intermetallic TiNi5Al4 in P4/mmm / GGA-PBEsol / bulk modulus: 172 GPa
titanium aluminum selenide TiAlSe in P4/nmm / optPBE-vdW / bulk modulus: 92 GPa
intermetallic BaMgCu2 in R-3m / MACE-MPA-0 (machine-learned potential) / bulk modulus: 32 GPa
CaLaAuCu in P3m1 / PET-OMat-S (machine-learned potential) / bulk modulus: 51 GPa